DFT results

| Compound | Space group | Method | Remark | Result |
|---|---|---|---|---|
| In5Ga2PAs6 | R3m, #160 | SevenNet-0 (machine-learned potential) | without LO-TO splitting | highest optical phonon frequency at Γ 297 1/cm |
| Sc2AlN3 | C2/m, #12 | DFT-PBE | - | hole effective mass m_h* harmonically averaged over directions 0.405 mₑ |